Simulation summary

* wurtzite SiGe in #186, +3% (0001) biaxial strain, out-of-plane dimension fixed: Tersoff (force field) lowest optical phonon at the zone centre (negative if imaginary) 120.8 cm⁻¹
* GaN: LDA lowest optical phonon at the zone centre (negative if imaginary) 139.8 cm⁻¹, mean electronic relative permittivity 5.686, long-wavelength refractive index (mean over directions) 2.385 [lab value: electronic permittivity 5.3, refractive index 2.33 (hexagonal, at 1240 nm, at 1 eV)]